First-principles data

According to B2GP-PLYP-D3(BJ)//ωB97X-D3(BJ), the gas-phase dissociative ionization e⁻ + SeMe(SMe) → SeMe + SMe⁺ (rearranged) + 2 e⁻ (remark: not checked against measurements) has an E$_{th}$ (thermochemical, 0 K) of 10.24 eV.
At the r²SCAN-D4//ωB97X-D3(BJ) level, gas-phase formation of a rearranged OAc⁺ ion via e⁻ + Cr(OAc)$_{3}$ → Cr(OAc)$_{2}$ + OAc⁺ + 2e⁻ (remark: not checked against measurements) shows an E$_{th}$ (thermochemical, 0 K) of 11.71 eV.
At the B2GP-PLYP-D3(BJ)//ωB97X-D3(BJ) level, the gas-phase dissociative electron attachment e⁻ + CuF(hfac) → Cu(hfac) + F⁻ (hfac: hexafluoroacetylacetonato) (remark: not checked against measurements) shows an E$_{th}$ (thermochemical, 0 K) of -0.26 eV.
At the CCSD(T)//ωB97X-D3(BJ) level, the gas-phase ion-pair formation e⁻ + BMe3(SMe2) → BMe2(SMe2)⁺ + CH3⁻ + e⁻ (remark: not checked against measurements) shows an E$_{th}$ (thermochemical, 0 K) of 8.66 eV.
At the ωB97M-V//ωB97X-D3(BJ) level, the gas-phase ion-pair formation e⁻ + V(tBu)Cl3 → V(tBu)Cl2⁺ + Cl⁻ + e⁻ (remark: not checked against measurements) shows an E$_{th}$ (thermochemical, 0 K) of 7.66 eV.
At the PBE0-D3(BJ)//ωB97X-D3(BJ) level, the gas-phase dissociative electron attachment e⁻ + Pt(vtms)(CO)2 → Pt(vtms)(CO)⁻ + CO (vtms: vinyltrimethylsilane) (remark: not checked against measurements) shows an E$_{th}$ (thermochemical, 0 K) of 0.50 eV.
At the CCSD(T)//ωB97X-D3(BJ) level, the gas-phase dissociative ionization e⁻ + Hf(GeH3)Cl3 → HfCl3⁺ + GeH3 + 2 e⁻ (remark: not checked against measurements) shows an E$_{th}$ (thermochemical, 0 K) of 10.46 eV.
At the B2GP-PLYP-D3(BJ)//ωB97X-D3(BJ) level, the gas-phase ion-pair formation e⁻ + NbF5(SMe2) → NbF5⁻ + Me2S⁺ + e⁻ (remark: not checked against measurements) shows an E$_{th}$ (thermochemical, 0 K) of 7.64 eV.
At the B2GP-PLYP-D3(BJ)//ωB97X-D3(BJ) level, the gas-phase dissociative electron attachment e⁻ + TiH(iPr)3 → TiH(iPr)2 + iPr⁻ (remark: not checked against measurements) shows an E$_{th}$ (thermochemical, 0 K) of 2.86 eV.
At the CCSD(T)//ωB97X-D3(BJ) level, the gas-phase dissociative ionization e⁻ + GaCl3(NHMe2) → GaCl2(NHMe2) + Cl⁺ + 2 e⁻ (remark: not checked against measurements) shows an E$_{th}$ (thermochemical, 0 K) of 17.49 eV.
According to PBE0-D3(BJ)//ωB97X-D3(BJ), the gas-phase ion-pair formation e⁻ + CoH(iPr-amd) → CoH⁻ + iPr-amd⁺ (rearranged) + e⁻ (iPr-amd: N,N'-diisopropylacetamidinato) (remark: not checked against measurements; a ground state's spin is unsure) has an E$_{th}$ (thermochemical, 0 K) of 8.50 eV.
According to ωB97M-V//ωB97X-D3(BJ), the gas-phase dissociative ionization e⁻ + Cr(CO)4(CNMe) → Cr(CO)4⁺ + CNMe + 2 e⁻ (CNMe: methyl isocyanide) (remark: far from the other functionals; a ground state's spin is unsure) has an E$_{th}$ (thermochemical, 0 K) of 7.98 eV.
At the r²SCAN-D4//ωB97X-D3(BJ) level, the gas-phase dissociative ionization e⁻ + AsMe2(NEtMe) → AsMe2 + NEtMe⁺ (rearranged) + 2 e⁻ (remark: not checked against measurements) shows an E$_{th}$ (thermochemical, 0 K) of 7.49 eV.
According to CCSD(T)//ωB97X-D3(BJ), the gas-phase dissociative ionization e⁻ + GeCl3(OEt) → GeCl2(OEt)⁺ + Cl + 2 e⁻ (remark: not checked against measurements) has an E$_{th}$ (thermochemical, 0 K) of 11.79 eV.
According to PBE0-D3(BJ)//ωB97X-D3(BJ), the gas-phase ion-pair formation e⁻ + InMe(NMe2)2 → InMe(NMe2)⁻ + NMe2⁺ (rearranged) + e⁻ (remark: not checked against measurements) has an E$_{th}$ (thermochemical, 0 K) of 6.67 eV.
At the ωB97M-V//ωB97X-D3(BJ) level, the gas-phase ion-pair formation e⁻ + LaPhCl2 → LaCl2⁺ + Ph⁻ + e⁻ (remark: not checked against measurements) shows an E$_{th}$ (thermochemical, 0 K) of 8.21 eV.